Compound & Space group & System & Method & Remark & Result \\
\hline
ZrPd3 & Pm-3m, #221 & - & DFT (LDA) & - & DOS within ~0.2 eV of EF 0.422 states/eV per atom; mean Fermi velocity ⟨vF⟩ 2.484 10⁵ m/s \\
Mg2LuAg & F-43m, #216 & - & vdW-DF-C09 & - & DOS within ~0.2 eV of EF 0.587 states/eV per atom; mean Fermi velocity ⟨vF⟩ 4.875 10⁵ m/s \\
ScRhCu2 & P4/mmm & - & r²SCAN+rVV10 & - & DOS within ~0.2 eV of EF 0.182 states/eV per atom; mean Fermi velocity ⟨vF⟩ 5.267 10⁵ m/s \\
TiMnAu4 & C2/m, #12 & - & DFT (PBEsol) & - & DOS within ~0.2 eV of EF 0.510 states/eV per atom; spin polarization around the Fermi energy 32.81 %; Hill shear modulus 43.99 GPa; Young's modulus E in the Hill approximation 120.9 GPa; maximum atom-resolved spin moment 3.975 Bohr magnetons; Poisson's ratio (Hill) 0.374 \\
Sn2Ge5C & Cmm2 & +1.6% biaxial strain in the (100) plane, other dimensions held & DFT (PBEsol) & - & DOS within ~0.2 eV of EF 0.182 states/eV per atom; E(ε) − E(0) 5.706 meV/atom; average in-plane normal stress (+ tensile, − compressive) 2.380 GPa \\
VTaAl6 & P4/mmm, #123 & - & DFT (PBEsol) & doubtful: the average over energy may be far from the value at the Fermi level itself, and can even change the other way & DOS within ~0.2 eV of EF 0.189 states/eV per atom \\
VCo3Al2 & P4/mmm & +2.4% uniaxial strain along [001] & HISS & - & DOS within ~0.2 eV of EF 0.355 states/eV per atom; spin polarization around the Fermi energy -11.82 %; maximum atom-resolved spin moment 1.697 Bohr magnetons \\
TaW3Ru2 & Cmm2, #35 & - & DFT (r2SCAN) & - & DOS within ~0.2 eV of EF 0.912 states/eV per atom; orientationally averaged unscreened plasma frequency 5.324 eV; mean ρ0 × λ over crystal directions 8.759 10⁻¹⁶ Ω m² \\
Pt7Ni2 & P-31m & at 7.5 GPa & DFT (PBEsol) & - & DOS within ~0.2 eV of EF 1.557 states/eV per atom; spin polarization around the Fermi energy -37.70 %; maximum atom-resolved spin moment 0.834 Bohr magnetons \\
Ru2Rh & P63/mmc, #194 & - & DFT (r2SCAN) & - & DOS within ~0.2 eV of EF 0.962 states/eV per atom; orientationally averaged unscreened plasma frequency 7.857 eV; Drude ħω_p (ab-plane component) 8.047 eV; c-axis Drude plasma frequency 7.461 eV; mean ρ0 × λ over crystal directions 4.883 10⁻¹⁶ Ω m²; ρ0λ within the basal plane 4.717 10⁻¹⁶ Ω m² \\
Ti2PtPdGa2 & P-6m2, #187 & - & DFT (PBEsol) & - & DOS within ~0.2 eV of EF 0.623 states/eV per atom; orientationally averaged unscreened plasma frequency 5.155 eV; Drude ħω_p (ab-plane component) 3.538 eV; c-axis Drude plasma frequency 7.396 eV; mean ρ0 × λ over crystal directions 9.548 10⁻¹⁶ Ω m²; ρ0λ within the basal plane 18.72 10⁻¹⁶ Ω m² \\
HfPd2Mg & P63/mmc & - & DFT (LDA) & - & DOS within ~0.2 eV of EF 0.583 states/eV per atom \\